Simulation summary

Compound; Space group; Functional; Mean atomic volume [Å3/atom]
Ca₂O₅Sr₃; P-3m1, #164; DFT (r2SCAN); 15.8
LaP₂V; Cmm2, #35; r2SCAN+rVV10; 20.6